We ran r2SCAN+rVV10 on PCl3 adsorbed on bare Si$_{0.5}$Ge$_{0.5}$(100) slab whose surface dimers are buckled with p(2×2) periodicity (slab cell with a surface area of 1.22 nm²) (remark: one random arrangement of the alloy) and found that its shortest distance from the molecule's P to the surface's Si is 2.28 Å.
We ran r2SCAN+rVV10 on PCl3 adsorbed on (110) face of silicon in which every outermost atom carries one hydrogen atom (slab cell with a surface area of 1.25 nm²) and found that its shortest distance from the molecule's P to the surface's Si is 3.51 Å.